First-principles data

[DFT (LDA)] Pd1 Sb1 Sr1 in #194: density of states within about 0.2 eV of the Fermi level = 0.821 states/eV per atom
[DFT (PBEsol)] CaMn2As2 in P-3m1 (remark: not the ground state): density of states within about 0.2 eV of the Fermi level = 0.675 states/eV per atom, spin polarisation near the Fermi level = 10.41 %, largest spin moment on one atom = 2.199 μB
[MS-B86bl] BaMoN2 in P4/nmm: density of states within about 0.2 eV of the Fermi level = 0.935 states/eV per atom
[hybrid DFT (HSE06)] Ge4 Pb1 Si3 in #160, -0.75% biaxial strain parallel to (0001): density of states within about 0.2 eV of the Fermi level = 0.087 states/eV per atom, energy relative to the unstrained cell = 1.223 meV/atom, mean in-plane stress, positive in tension = -1.117 GPa